DFT results

Cr1 Cs1 Te2 (space group R3̄m, no. 166)
functional: MS0
effective mass of electrons: 0.38 m_0

Cd1 Mg4 Te5 (space group R3m, no. 160)
functional: SCAN
effective mass of electrons: 0.17 m_0

ZrSnSe4 (space group P21/m)
functional: r2SCAN+D3(BJ)
remark: doubtful
effective mass of electrons: 0.80 m_0

fergusonite LuNbO₄ (space group C2/c, no. 15)
functional: r2SCAN
remark: doubtful
effective mass of electrons: 1.62 m_0

Ba1 Se3 Si1 (space group C2/m, no. 12)
functional: HSE06
effective mass of electrons: 0.71 m_0

In3 O4 Ta1 (space group Imm2, no. 44)
functional: vdW-DF-C09
remark: doubtful: it relaxed to a cell whose proportions differ from the given one's by over 8%
effective mass of electrons: 0.40 m_0

Nb1 O8 V1 Y2 (space group I4̄m2, no. 119)
functional: TASK
effective mass of electrons: 1.74 m_0

In4AlP3As2 (space group I-4m2)
functional: r2SCAN
effective mass of electrons: 0.08 m_0

Cl6 Cs1 In1 V1 (space group P312, no. 149)
functional: TASK
remark: not the ground state
effective mass of electrons: 1.98 m_0

As1 Ca2 Cd1 P1 (space group Cmc2₁, no. 36)
functional: r2SCAN
effective mass of electrons: 0.20 m_0

B1 Se1 (space group R3m, no. 160), 2D slab, thickness 1 layer
functional: TASK
remark: doubtful
effective mass of electrons: 0.25 m_0

MgPb6S7 (space group C2/m)
functional: LDA
effective mass of electrons: 0.20 m_0